(100) In$_{3}$B$_{2}$PAs$_{4}$ surface [Imm2], 5.7-Å-thick slab by r²SCAN+SOC -> workfunction 4.76 eV
MgBeZnTe3 [P3m1], (11-20) surface, 4.2 Å film by DFT-PBEsol -> ionisation energy 5.69 eV
(010) Zn$_{2}$CdTe$_{3}$ surface [Imm2], 13.2-Å-thick slab by DFT (LDA) -> electron affinity (EA) 4.17 eV
Co$_{7}$Rh$_{2}$Ir$_{5}$ [P3m1], Pt$_{Co}$ center (site 6 of 7), dopant: Pt, 14.3% by DFT-PBEsol -> average DOS within approximately ±0.4 eV of the Fermi level 1.244 states/eV per atom, near-E$_{F}$ spin polarization -8.77 %, largest local spin magnetic moment μ$_{spin}$ 1.901 μB